Compound & Space group & Theory & E$_{f}$ [eV/atom] \\
\hline
hexagonal CuZr$_{6}$Ge$_{2}$ & P-62m & DFT-r2SCAN & -0.53 \\
monoclinic ordered FrAg$_{2}$CuTe$_{0.5}$S$_{1.5}$ & Cm & DFT-r2SCAN & -0.51 \\